Simulation summary

1. unpassivated GaP(110) surface, etch step (*P)2(*PH)GaCl → the surface without it + GaCl(g) (GaCl leaving; once the site has reacted with 1 HCl), surface area of 1.25 nm² per cell: RPBE//r²SCAN+rVV10 (remark: not checked against measurements; it's only for a move to another site) ΔE_rxn (to adsorbed products) 1.37 eV
2. dissociation of adsorbed Si2H6 into 2 adsorbed SiH3 on the Si-terminated NbSi2(10-12) surface precovered with 16.3 F per nm², in-plane cell area 1.53 nm²: RPBE//rev-vdW-DF2 (remark: not checked against measurements; the surface itself rearranges; it may split as it lands; the layer rearranges into a higher form than its reference, and a lower one may exist; the layer has a lower arrangement that the search missed; may include a further rebuilding of the surface) reaction energy with each species adsorbed separately 2.18 eV
3. amorphous-phase Si4O5N2, reaction Si-O + HCl → Si-Cl + H-O of one molecule with one Si-O bond, attack on Si bonded to 2 O and 2 N, cleaving one typical 1.61 Å bond to O that bridges 2 Si at 167°: r²SCAN on r²SCAN+rVV10 geometries (remark: the same calculation in r2SCAN+rVV10 missed its lab check on reaction energies; a learned potential made the glass) reaction energy ΔE referenced to the isolated molecule and the bare glass, negative if favorable 1.47 eV
4. CH3CCHCCH2* → CH2CCHCCH2* + H*, Al/Cu-terminated η2-CuAl(001), axes b < c < a: rev-vdW-DF2 (remark: not checked against measurements) reaction energy with each species adsorbed separately 0.40 eV
5. SiH3SiH2SiH2–H bond-breaking step Si3H8* → SiH3SiH2SiH2* + H* on Si-terminated NiSi2(111) with 5.2 CH2CHCH2 nm⁻² preadsorbed, in-plane cell area 1.15 nm²: rev-vdW-DF2 (remark: not checked against measurements; the surface itself rearranges; the layer has a lower arrangement that the search missed; the search may have missed a lower arrangement of the layer) reaction energy with each species adsorbed separately -0.15 eV
6. reaction Co(tmeda)Cl2* + H* → Co(tmeda)Cl* + HCl* on Si-terminated CoSi2(111), tmeda: tetramethylethylenediamine: r²SCAN+rVV10//rev-vdW-DF2 (remark: this method puts whole depositions too far uphill) reaction energy with each species adsorbed separately 1.27 eV
7. CH3C* → CH3* + C* on Al-terminated NiAl(100): r²SCAN+rVV10//rev-vdW-DF2 (remark: not checked against measurements) reaction energy with each species adsorbed separately -0.79 eV
8. cyclo[C(CHCH2)CHCHCHCH]* → cyclo[C(CHCH)CHCHCHCH]* + H* on Rh(100): optB88-vdW//rev-vdW-DF2 (remark: not checked against measurements) reaction energy with each species adsorbed separately 0.10 eV
9. amorphous SiOCN with 11% H (modelled as Si40O40N18C10H14), reaction Si-N + CH3OH → Si-OCH3 + H-N of one molecule with one Si-N bond, at one 1.78 Å bond picked as typical, with the attacked Si bonded to 1 O, 2 N and 1 C, and the leaving N to 3 Si at angles of 109° and 126° to the bond: rev-vdW-DF2 on r²SCAN+rVV10 geometries (remark: the same calculation in r2SCAN+rVV10 missed its lab check on reaction energies; the glass is a bond-switching model; the attacked bond doesn't fully break) reaction energy ΔE referenced to the isolated molecule and the bare glass, negative if favorable 1.63 eV
10. CH3OH* → CH2OH* + H* on Ru(0001) with 1.9 chd per nm², 1.59 nm² cell, chd: 1,3-cyclohexadiene: r²SCAN+rVV10//rev-vdW-DF2 (remark: not checked against measurements) reaction energy with each species adsorbed separately -0.34 eV
11. the reaction cyclo[CCHCHCHCH]* → CHCHCHCHC* on Si-terminated HfSi(210) (axes b < c < a): rev-vdW-DF2 (remark: not checked against measurements) reaction energy with each species adsorbed separately 0.33 eV
12. α-cristobalite SiO2(101) slab with 4.9 single Si–OH groups per square nanometer of surface, reaction O-SiHCl2* + OH → O-SiCl2* + H2O (hydrogen abstraction by a radical; following O-H* + SiHCl3 → O-SiHCl2* + HCl; the grafted Si is bonded to one O of the surface), in-plane supercell area of 1.63 nm²: rev-vdW-DF2//r²SCAN+rVV10 (remark: not checked against measurements) energy of reaction ΔEr (reactants and products both separated) -1.41 eV, E(adsorbed products before desorption) − E(separated reactants) -1.82 eV, ΔE for desorption of the volatile product 0.41 eV
13. dissociation of WOCl4* into WCl4* and O* on the Si-terminated (112) surface of tetragonal WSi2 precovered with 14.5 Si/nm², in-plane cell area 1.24 nm²: r²SCAN+rVV10//rev-vdW-DF2 (remark: this method puts whole depositions too far uphill; the surface itself rearranges; the layer rearranges into a lower form than its reference; an adsorbed state may be short-lived; the search may have missed a lower arrangement of the layer) reaction energy with each species adsorbed separately -1.35 eV
14. the reaction Al(Me-amd)(CH3)2* → Al(Me-amd)(CH3)* + CH3* on Al/Ru-terminated RuAl(110), Me-amd: N,N'-dimethylacetamidinate: r²SCAN+rVV10//rev-vdW-DF2 (remark: this method puts whole depositions too far uphill; the slab's lower magnetic state isn't used) reaction energy with each species adsorbed separately -0.24 eV
15. amorphous Si2N2O surface bearing 1.7 NH2 groups, 3.4 OH groups and 3.4 NH groups per square nanometer, etch step (*O)Si(OH)3 + H2O(g) + H2O(g) → *OH + H2O(g) + Si(OH)4(g) (H2O breaking the last Si-O back bond, with a second H2O as the proton's relay; once the site has reacted with 2 H2O), reaction site: Si, initial bonds to O: 1.62, 1.62, 1.63 and 1.63 Å, bond broken: 1.62 Å, cell area: 1.18 nm²: RPBE//r²SCAN+rVV10 (remark: not checked against measurements; its edge-sharing tetrahedra may be unusually reactive; one patch of a glass that a learned potential made; one site of one small amorphous model; the surface is metastable, as it has a lower form) energy of reaction for infinitely separated reactants and products 0.26 eV, ΔE_rxn from isolated reactants to adsorbed products (before desorption) -0.29 eV, energy change on desorption of both gaseous product molecules 0.55 eV
16. amorphous SiBCN with 8% H (modelled as Si28B24N54C8H10), reaction B-N + CH3OH → B-OCH3 + H-N of one molecule with one B-N bond, at one 1.46 Å bond picked for a low transition state, with the attacked B bonded to 2 N and 1 C, and the leaving N to 1 B and 2 Si at angles of 109° and 114° to the bond: r²SCAN on r²SCAN+rVV10 geometries (remark: the same calculation in r2SCAN+rVV10 missed its lab check on reaction energies; the glass is a bond-switching model; this glass's gap and easiest reactions may be those of defects; the attacked bond doesn't fully break) reaction energy ΔE referenced to the isolated molecule and the bare glass, negative if favorable -0.43 eV